Simulation summary

S on Si's site next to interstitial O in diamond cubic Si in Fd-3m (charge +2, Cs symmetry, local vibrational mode: the highest of 2, an asymmetric Si-O-Si stretch) was studied in RPBE at r2SCAN's lattice, where its harmonic wavenumber (64-site cell, one k-point) equals 1075 cm-1.
A free-standing [100] nanowire (d = 0.75 nm) of Mo in Im-3m (periodic cell containing 9 atoms) was studied in r²SCAN (remark: magnetic here, unlike the bulk, perhaps spuriously; functionals differ widely on its moments; another spin state competes), where its largest atomic magnetic moment equals 0.46 μB, its lowest atomic magnetic moment (negative if opposed to the largest) equals -0.28 μB and its net sum of the atomic magnetic moments (per 9-atom cell) equals 0.89 μB.
Within ωB97M-V/C-PCM//B3LYP-D4 with no outer waters and a literature proton hydration energy, the deprotonation of [Ni(C2O4)(H2O)4] to [Ni(C2O4)(OH)(H2O)3]⁻ and H⁺ in aqueous solution (ligand, in any protonation state: oxalate) (remark: the same calculation in ωB97M-V/SMD missed its lab check) is found to have a pKa at 25 °C of 12.7.
Within PBE0-D3(BJ)//ωB97X-D3(BJ), gaseous SnMe3(dmae) (name: (2-dimethylaminoethoxo)trimethyltin) (remark: not checked against measurements) is found to have a vertical ionization energy of 7.98 eV and an adiabatic ionization energy of 6.95 eV.
Within optB88-vdW//r2SCAN+rVV10, the reaction [C2H5S]* + HfCp(NMe2)3 → NMe2* + [C2H5S]Hf(C5H5)(NMe2)2 (HfCp(NMe2)3 = (cyclopentadienyl)tris(dimethylamido)hafnium) at a full inhibitor layer of ethanethiol (bound by EtSH → C2H5S* + ½ H2; 6.1 per nm²), less one molecule per cell, on bare (111) face of copper (1.48 nm² supercell) (remark: not checked against measurements; the separated products may be too high) is found to have a reaction energy (from the separated reactants to the separated products) of 1.16 eV.
A vacancy on the oxygen sublattice in monoclinic HfO2 in P2_1/c (charge -2, spin 1, on the O site with 4 Hf at a mean 2.20 Å, about C1 symmetry, nucleus: Hf with 6 O at 2.09 to 2.25 Å, 3.25 Å from the atom with the most spin) was studied in r2SCAN on HSE06 geometries (remark: hardly checked against measurements for such a metal; the ground state is unsure; the orbital term is left out, and may be large; the isotropic part lacks core polarization), where its isotropic ¹⁷⁷Hf hyperfine coupling a equals -5.52 MHz and its axial ¹⁷⁷Hf hyperfine coupling b (A∥ = a + 2b) equals 2.85 MHz.
Within PBE0-D3(BJ), gaseous La(guan)3 (guan: N,N'-diisopropyl-2-dimethylamidoguanidinato) is found to have a La-N distance (centre to ligand) of 2.519 Å, an intrinsic atomic orbital charge on the central La of 1.21 e and a Bader charge on the central La of 2.17 e.
A fluorine-on-silicon substitution in MoSi2 in I4/mmm was studied in r²SCAN, where its relaxation volume (225-site supercell) equals 1.6 Å³, its distance from the defect atom to the nearest Mo atom equals 2.13 Å, its displacement of the F defect atom from the center of its site equals 0.52 Å and its Bader charge of the F defect atom equals -0.78 e.
the gas-phase ion-pair formation e⁻ + AsCl2(NEt2) → AsCl2⁻ + NEt2⁺ (rearranged) + e⁻ was studied in r2SCAN-D4//ωB97X-D3(BJ) (remark: not checked against measurements; a ground state's spin is unsure), where its thermochemical threshold energy at 0 K equals 5.95 eV.
crystalline GaAs (F-43m) containing 6.25 C_Ga impurities per hundred Ga sites (1.4×10²¹ cm⁻³) (neutral dopants on a regular lattice, r2SCAN cell of the dopant-free crystal, SOC off) was studied in LAK on r2SCAN geometries (remark: not checked against measurements; its carriers are neither clearly free nor bound), where its shift of the valence band edge on doping (aligned at the host's cores) equals -0.051 eV, its spectral weight kept by the valence band edge equals 93 %, its share of the valence band edge on C equals 1.2 % and its spin splitting of the valence band edge (minority minus majority) equals 0.012 eV.
Within HSE06 + a hydrogenic model with r2SCAN's band mass, a gallium-on-germanium substitution in alpha-GeTe in R3m (remark: spin-orbit coupling matters here, and is left out; this method missed its lab check) is found to have a transition level above valence band (0/-1) of 0.00 eV and a transition level below conduction band (0/-1) of 0.73 eV.
a single Mo adatom on Os(0001) was studied in r2SCAN+rVV10 (remark: this method missed its lab check on metal adatoms), where its adsorption energy from the free atom (negative if bound) equals -5.244 eV.
Within r2SCAN+rVV10, a vertical heterostructure of one GaS monolayer on one polar α-In2Se3-type Ga2S3 monolayer (1×1 GaS on the octahedral side of a 1×1 polar layer, the latter strained to match with its dipole pointing away from the interface) (remark: not checked against measurements) is found to have a valence band offset (GaS's edge minus the polar layer's) of 0.711 eV, a valence band edge of GaS relative to the vacuum below the polar layer of -4.820 eV, a conduction band offset (GaS's edge minus the polar layer's) of 1.213 eV and a conduction band edge of GaS relative to the vacuum below the polar layer of -2.151 eV.
Within r²SCAN, an O atom (bonded to 3 In; 1.68 Å from the defect) at interstitial H (charge +1; as a hydroxyl; nearest metals Ga at 2.3 Å, In at 2.6 Å, In at 2.8 Å, In at 3.0 Å and In at 3.0 Å) in a-In-Ga-O (cation ratio In:Ga = 3:1) (remark: not checked against measurements; a learned potential made the glass; without the cell's charged background, about 0.2 eV higher per unit of positive charge; with the core hole its sign may differ) is found to have an initial-state O 1s binding-energy shift (relative to its element's mean in the defect-free film) of -0.18 eV and an initial-state O 1s binding-energy shift (relative to the same atom without the defect) of 0.18 eV.
Within r2SCAN+rVV10, GaEt3 adsorbed on hydroxylated wurtzite ZnO(0001), with 5.6 bridging OH per nm² (associative (non-dissociative) adsorption at 0.92 nm⁻²) (remark: the slab has an unscreened polarization field; at best metastable, as a reacted form is lower in r2SCAN+rVV10; a bond of the surface opens) is found to have a deformation energy of the surface of 0.75 eV, a deformation energy of the adsorbate of 0.44 eV, an interaction energy of the deformed adsorbate and surface of -3.08 eV and a nonlocal dispersion term of the adsorption energy of -0.60 eV.
Within HSE06-D3(BJ)//r2SCAN+rVV10, the reaction O-GaMe2* + O → O-GaMe(CH2)* + OH (hydrogen abstraction by a radical; following O-H* + GaMe3 → O-GaMe2* + CH4; the grafted Ga is bonded to one O and one OH of the surface) on β-phase Ga2O3(010) surface after hydroxylation, with areal densities of 5.8 nm⁻² for terminal OH and 5.8 nm⁻² for bridging OH (1.37 nm² surface cell) (remark: not checked against measurements; its electronic state is in doubt) is found to have a reaction energy (from the separated reactants to the adsorbed products, before desorption) of -0.69 eV and a desorption energy of the gaseous product of 0.48 eV.
A Si atom (in C3H9Si; bonded to 3 C, and to N of the surface) of the adsorbed product of the step SiMe3(NMe2) → SiMe3* + NMe2* on clean TiN(100) slab (adsorbed at a surface density of 0.86 × 10¹⁴ per cm²) was studied in r2SCAN ΔSCF on r2SCAN+rVV10 geometries (remark: not checked against measurements; the product may have lower forms), where its initial-state part of the Si 2p3/2 shift (relative to Si bonded to N and 3 C in gaseous SiMe3(NMe2), after adding the adsorbate-free surface's work function) equals 0.65 eV.
Within transition-state theory on HSE06-D3(BJ)//r2SCAN+rVV10, the reaction Cl* + aniline → NHPh* + HCl on β-Si3N4(0001) surface with 6.0 Cl atoms and 6.0 NH groups per nm² (10 Pa gas pressure, 1.50 nm² cell) (remark: r2SCAN+rVV10 missed its lab check on sticking probabilities) is found to have a Arrhenius activation energy of the reaction from the adsorbed state (250 °C) of 1.79 eV, a log10 of the rate constant of the reaction from the adsorbed state in s⁻¹ (250 °C) of -6.7, a log10 of the reverse rate constant in s⁻¹ (250 °C) of -3.2 and a log10 of the reaction probability per collision (250 °C) of -19.7.
Within ωB97M-V//ωB97X-D3(BJ), the dissociation of gaseous AcOH into CH3CO and OH (parent molecule: acetic acid) (remark: not checked against measurements) is found to have a bond dissociation energy at 0 K of 4.66 eV.
Within ωB97M-V//ωB97X-D3(BJ), the gas-phase dissociative ionization e⁻ + ZnMeCl → ZnMe⁺ + Cl + 2 e⁻ (remark: not checked against measurements) is found to have a thermochemical threshold energy at 0 K of 11.95 eV.
Within CCSD(T)//ωB97X-D3(BJ), gaseous WCl2Br2 (name: dibromodichlorotungsten) (remark: not checked against measurements) is found to have a vertical ionization energy of 8.08 eV, an adiabatic ionization energy of 7.95 eV, a vertical electron affinity of 1.68 eV, an adiabatic electron affinity of 2.33 eV and an anion vertical detachment energy of 2.84 eV.
the transition state for MoO2Br2 + SiH(OSiH3)3 → MoH(O)2Br + SiBr(OSiH3)3 in the gas phase (singlet path; second reactant: a molecular model of a hydride; surface modeled: silica) was studied in ωB97X-D3(BJ), where its Si-Br distance (forming bond) equals 2.63 Å and its Si-Br Mayer bond order (forming bond) equals 0.46.
Within RPBE ΔSCF on r2SCAN+rVV10 geometries, a Ga atom (in CH3Ga; bonded to C, and to 3 Co of the surface) of reacted GaMe3 (split into CH3Ga (on Co) and 2 × CH3 (on Co)) on adsorbate-free Co (0001) facet (adsorbed at a surface density of 1.19 × 10¹⁴ per cm²) (remark: its lab check passed, but had no case like this; its calibration, in a metal, may not carry over; other products may be lower) is found to have a core-level Ga 2p3/2 binding energy (from the Fermi level, calibrated to one measured line) of 1116.31 eV.
Within r2SCAN+rVV10, the reaction Al(Me2amd)2* + F* → Al vacancy + AlF(Me2amd)2(g) (Me2amd = N,N'-dimethylacetamidinate) at a top Al atom (originally bonded to 5 F) on five-coordinate site of α-AlF3(01-12) (1.92 nm² surface cell) (remark: not checked against measurements; a state may be metastable) is found to have a desorption energy of the etch product of 4.90 eV.